intermetallic Sr2Pd3PtIn4 [#115]
functional: r2SCAN
Sr 4d partial density of states at the Fermi level per eV per Sr atom: 0.44
Pd 4d partial density of states at the Fermi level per eV per Pd atom: 0.20
Pt 5d partial density of states at the Fermi level per eV per Pt atom: 0.32
In 5s partial density of states at the Fermi level per eV per In atom: 0.076
In 5p partial density of states at the Fermi level per eV per In atom: 0.55

bismuth zinc vanadium oxide BiZnVO5 [#14]
functional: r2SCAN
modulus of rigidity (G): 33.9 GPa
Young's modulus (Y): 88.1 GPa
Poisson ratio (ν): 0.30
volumetric mass density: 6.03 g/cm³
bulk modulus under hydrostatic loading: 72.6 GPa
universal anisotropy: 0.30

thallium terbium erbium sulfide Tl4Tb3ErS8 [#166]
functional: r²SCAN+rVV10
nearest-neighbour Er–S distance: 2.72 Å
nearest-neighbour Tb–S distance: 2.75 Å
nearest-neighbour Tl–S distance: 3.20 Å

rubidium mercury aluminum selenide RbHg2AlSe4 [#23]
functional: r²SCAN+rVV10
effective electron mass in the a direction: 0.17 m0
electron effective mass along b: 0.28 m0
electron m* (∥ c): 0.40 m0

C16H13FN2O6 [#4]
functional: HSE06
calculated smallest valence-to-conduction band separation at the same k-point: 4.54 eV
calculated band-gap energy (incl. SOC): 4.54 eV

intermetallic Nb5VW4 [#123]
functional: r2SCAN
DOS at EF with SOC: 0.79 per eV per atom
cohesive energy per atom with spin-orbit coupling (SOC): 6.68 eV/atom

Hf2Cu2Ga [P4/mbm]
functional: r2SCAN
unscreened free-electron (Drude) plasma energy: 3.57 eV
lowest principal unscreened plasma frequency: 2.76 eV
lowest-energy plasmon: 15.99 eV
Q_LSP (−ε′/ε″) at 633 nm: 0.00
absorptance averaged over the solar spectrum in the opaque limit: 41 %
light transmittance τv of a 10 nm layer: 22 %

gamma-indium(III) selenide [#169]
functional: r²SCAN+rVV10
5s orbital population per In atom (occupied states): 1.0
centroid of the occupied In 5s PDOS (E_VBM = 0): -5.58 eV
5p orbital population per In atom (occupied states): 1.6
4p orbital population per Se atom (occupied states): 4.5
centroid of the occupied Se 4p PDOS (E_VBM = 0): -2.00 eV

Ca3Au3Ga2 [Cmcm]
functional: r2SCAN
5d orbital population per Au atom (occupied states): 9.7
gold 5d band centre (filled states only, Fermi level at zero): -4.94 eV
4s orbital population per Ga atom (occupied states): 1.6
gallium 4s band centre (filled states only, Fermi level at zero): -6.28 eV
4p orbital population per Ga atom (occupied states): 2.9
gallium 4p band centre (filled states only, Fermi level at zero): -2.67 eV

CaIn2Ge2 [P-3m1]
functional: r2SCAN
lightness in the CIE L*a*b* color space: 78
CIE a*: 1
CIELAB b*: -6
CIELAB chroma: 7

Pd6AuAl [P4/mmm]
functional: r2SCAN
nearest-neighbour Pd–Al distance: 2.69 Å
dNN(Pd–Pd): 2.69 Å
nearest-neighbour Pd–Au distance: 2.80 Å

FrMnMo2O8 [C2/m]
functional: HSE06
calculated band gap: 3.16 eV

Sr2SiF8 [#12]
functional: r²SCAN shifted to the HSE06 gap
refractive index along the b axis at 589 nm: 1.41
refractive index (589 nm, 31° from c): 1.43
refractive index for 589 nm light polarised at an angle of 51° to the a-axis: 1.43

chromium dinitride (CrN2) [#194]
functional: r²SCAN + SOC
r2SCAN gap with SOC: 0.72 eV

Na4CaFe4(PO4)6 [#5]
functional: r²SCAN+U
3d orbital population per Fe atom (occupied states): 5.6
centroid of the occupied Fe 3d PDOS (E_VBM = 0): -5.85 eV
3p orbital population per P atom (occupied states): 1.0
centroid of the occupied P 3p PDOS (E_VBM = 0): -4.95 eV
2p orbital population per O atom (occupied states): 5.1
centroid of the occupied O 2p PDOS (E_VBM = 0): -2.75 eV

Tl4InI5 [I4/m]
functional: r²SCAN+rVV10
calculated lowest direct bandgap including spin-orbit interaction: 1.60 eV

RbCuSbCl6 [P1]
functional: r²SCAN+U+rVV10
magnitude of the Cu spin magnetic moment with spin-orbit coupling: 0.58 μ_B

Y3RuO7 [C2221]
functional: r²SCAN shifted to the HSE06 gap
refractive index along the a axis at 589 nm: 2.43
refractive index along the b axis at 589 nm: 2.43
refractive index nc at 589 nm: 2.37

copper gold germanide Cu2Au6Ge [#12]
functional: r2SCAN
ε′(633 nm): -13
imaginary part of the dielectric constant at a wavelength of 633 nm: 11

intermetallic Y4Rh3Ag [#123]
functional: r2SCAN
Y 4d partial density of states at the Fermi level per eV per Y atom: 0.49
Rh 4d partial density of states at the Fermi level per eV per Rh atom: 0.41
Ag 4d partial density of states at the Fermi level per eV per Ag atom: 0.055

magnesium iron tantalum oxide Mg2FeTa2O8 [#15]
functional: r²SCAN+U
iron site moment: 3.44 μ_B

C4H10Cl2FeN2 [C2/c]
functional: r²SCAN+rVV10
C11: 25.6 GPa
C12: 17.8 GPa
C13: 18.1 GPa
C22: 38.5 GPa
C23: 20.3 GPa
C33: 47.7 GPa

ordered Cs0.5K0.5InCl2 [#10]
functional: r²SCAN+rVV10
electric field gradient Vzz at Cs: -2.63 ×10²¹ V/m²
EFG asymmetry (Cs): 0.87
magnitude of e²qQ/h at the Cs site: 0.218 MHz
highest Cs NQR frequency: 0.043 MHz
electric field gradient Vzz at K: 0.47 ×10²¹ V/m²
EFG asymmetry (K): 0.83

intermetallic BaGa3Al4 [#123]
functional: r2SCAN
modulus of rigidity (G): 47.7 GPa
Young's modulus (Y): 114 GPa
Poisson ratio (ν): 0.19
volumetric mass density: 4.49 g/cm³
bulk modulus under hydrostatic loading: 61.1 GPa
universal anisotropy: 0.20